LuV6S8 (space group P-3m1); DFT-r2SCAN; compression modulus: 92 GPa